compound, symmetry, system, functional, DOS within ~0.4 eV of EF [states/eV per atom]
NiHf₂AsP, P6₃/mmc, "Ag_Ni, 1 of 6 replaced", optB88-vdW, 0.306
ZrFeNiSi2, I-4m2, "neutral Fe vacancy, 25-atom cell", r²SCAN, 0.494